Calculated properties

Within ωB97M-V//ωB97X-D3(BJ), the gas-phase ion-pair formation e⁻ + SiBr(NMe2)3 → Si(NMe2)3⁺ + Br⁻ + e⁻ (remark: not checked against measurements) is found to have a thermochemical threshold energy at 0 K of 5.96 eV. Within CCSD(T)//ωB97X-D3(BJ), the gas-phase dissociative ionization e⁻ + nHexNH2 → CH3CH2CH2CH2CH2 + CH2NH2⁺ + 2 e⁻ (parent molecule: hexylamine) is found to have a thermochemical threshold energy at 0 K of 9.72 eV. the reaction VOBr2(g) + e⁻ → VBr2⁻(g) + O(g) was studied in CCSD(T)//ωB97X-D3(BJ) (remark: not checked against measurements; some of this molecule's thresholds have a large triples correction), where its thermochemical threshold energy at 0 K equals 4.43 eV. the gas-phase dissociative electron attachment e⁻ + TiCl4(NCMe) → TiCl4⁻ + MeCN (NCMe: acetonitrile) was studied in PBE0-D3(BJ)//ωB97X-D3(BJ) (remark: not checked against measurements), where its thermochemical threshold energy at 0 K equals -2.44 eV.